Calculations on CeMn2O8U [I-4] with r²SCAN+U yield a mean Bader charge (Ce) of 2.46 e, a mean Bader charge (Mn) of 1.83 e, a mean Bader charge (U) of 3.07 e and a mean Bader charge (O) of -1.15 e. With r2SCAN, we obtain for B2NiRh2 [C2/c] a states at the Fermi level of 0.54 per eV per atom. Calculations on Ag7In2MgSn2 [I4/mmm] with r2SCAN yield a unscreened plasma energy of free electrons of 5.86 eV, a least unscreened plasma energy over polarisations of 4.41 eV, a lowest plasmon of 9.49 eV, a plasmonic quality −ε1/ε2 at 633 nm of 1.5, a sunlight absorbed by an opaque piece of 18 % and a daylight through a 10 nm film of 23 %. With r2SCAN, we obtain for CaPd2Sr [Amm2] a bulk modulus of 47 GPa. With r²SCAN shifted to the HSE06 gap, we obtain for Li5ScO4 [P2/m] an onset of direct absorption at 1 per μm of 5.83 eV, a calculated onset above band gap of 0.12 eV, an onset of direct absorption at 10 per μm of 6.88 eV, a direct absorption at 589 nm of 0.00 per μm and an efficiency of an ideal solar cell 0.5 μm thick by direct absorption of 0.0 %. With r2SCAN, we obtain for LaMg4In15 [P4/mmm] a states at the Fermi level per eV per atom of its element (La 5d) of 0.82, a states at the Fermi level per eV per atom of its element (La 4f) of 0.11, a states at the Fermi level per eV per atom of its element (In 5s) of 0.11 and a states at the Fermi level per eV per atom of its element (In 5p) of 0.32. Calculations on BeBiF6K [P2_1/m] with HSE06 yield a calculated least direct gap of 7.04 eV, a calculated band gap with spin-orbit coupling of 5.88 eV and a calculated least direct gap with spin-orbit coupling of 5.94 eV. Calculations on F6PaRb [Cmme] with r²SCAN+rVV10 yield a nearest neighbours (Pa–F) of 2.11 Å and a nearest neighbours (Rb–F) of 2.87 Å. With r2SCAN, we obtain for F8K2NaPb [P2/m] a field gradient Vzz (K) of -2.56 ×10²¹ V/m², a field gradient's asymmetry (K) of 0.35, a quadrupole coupling size (K) of 3.73 MHz, a highest NQR line (K) of 1.90 MHz, a field gradient Vzz (Na) of -1.26 ×10²¹ V/m² and a field gradient's asymmetry (Na) of 0.76. Calculations on C4La3Rh [C2/m] with r2SCAN yield a calculated band gap of 0.00 eV. Calculations on CsLaMnS3 [Cmcm] with r²SCAN+rVV10 yield an electron density of states mass of 2.9 m_e, an effective density of conduction states at 300 K of 1.2e+20 per cm³, a distance to the next conduction band of its spin of 0.13 eV, a hole mass of 3.8 m_e, a hole density of states mass of 4.7 m_e and an effective density of valence states at 300 K of 2.6e+20 per cm³. With r2SCAN, we obtain for O6RbSi2Y [C2/c] an electron effective mass of 0.56 m_e.